Ag2CuAu9 (C2/m) was studied in PET-OMat-S (machine-learned potential), where its formation energy equals -0.04 eV/atom.

ordered Zr0.5Ti0.5Pt5P (I4/mmm, tetragonal) was studied in PET-MAD-S 1.6 (machine-learned potential) (remark: without LO-TO splitting), where its highest zone-center phonon equals 316 cm-1.

InCu2Sb (P21/m) was studied in PET-OMat-S (machine-learned potential), where its formation energy equals 0.05 eV/atom.

Within HSE, ordered AlP0.125As0.625Sb0.25 (R3m, rhombohedral) (+1% biaxial strain in the (11-20) plane, other dimensions held) is found to have a mean distance to the nearest neighbour of 2.483 Å, a shortest distance from As to its first shell of neighbours of 2.475 Å and a longest distance from As to its first shell of neighbours of 2.506 Å.